When a neutral vacant In site in LiInO₂ in P4/nmm (under +1.5% of biaxial strain in the (001) plane (on the ordered crystal's own axes), 32-atom cell, from the pure elements) is calculated with MACE-MPA-0+D3(BJ) (machine-learned potential), the defect formation energy is 6.0 eV.
When the (112̄0) face of Sr₂F₃Cl in R3m (8.3 Å film) is calculated with PBE+D3(BJ), the electron affinity is 1.4 eV.